First-principles data

## NaAl2S3I (Cm)
r2SCAN results
smallest first-neighbour distance of sodium: 2.736 angstrom
maximum distance from Na to its first-shell neighbors: 2.785 angstrom